The (100) surface of FeB-type TiSi in Pnma (13.1 Å film) was studied in MACE-MPA-0 (machine-learned potential), where its surface energy equals 2.30 J/m².